{"formula": "Ag solute at the Σ5(210)[001] STGB in fcc Rh", "case": "X_Rh substitutional at the GB, distance to GB plane 1.9 Å, one X atom per 0.81 nm²", "xc": "r2SCAN", "remark": "this method missed its lab check", "ΔE_seg (bulk Rh substitutional reference, negative = exothermic segregation) [eV]": -0.44}